Calculated properties

formula, space group, experiment, method, result
Mg2Cr3SbS8, No. 166, -, r2SCAN, density 3.44 g/cm³; energy above competing phases 62 meV/atom; cohesive energy 3.91 eV/atom
FeNi8, No. 139, -, r2SCAN, density 9.13 g/cm³; energy above competing phases -3 meV/atom; cohesive energy 4.71 eV/atom; states at Fermi level 0.64 per eV per atom
BiTaO4, P-1, BiTaO4 (phase not stated): density = 9.149 g/cm³ (from XRD lattice parameters), r2SCAN+rVV10, density 9.37 g/cm³; energy above competing phases 6 meV/atom; cohesive energy 6.18 eV/atom
Li9Ag4, No. 42, -, r2SCAN, density 3.73 g/cm³; energy above competing phases 7 meV/atom; cohesive energy 2.10 eV/atom; states at Fermi level 0.30 per eV per atom
RbCdBr3, No. 62, density = 4.68 g/cm³ (NH4CdCl3 type), r2SCAN+rVV10, density 4.73 g/cm³; energy above competing phases -24 meV/atom; cohesive energy 2.78 eV/atom
ordered Mg0.25Hg0.75Se, No. 215, -, r2SCAN+rVV10, density 6.93 g/cm³; energy above competing phases 35 meV/atom; cohesive energy 2.36 eV/atom
μ-Nb6Co7, No. 166, -, PBEsol, density 9.36 g/cm³; energy above competing phases 6 meV/atom; states at Fermi level 1.18 per eV per atom
FeTiTaO6, No. 102, -, r2SCAN+U, density 6.44 g/cm³; energy above competing phases 15 meV/atom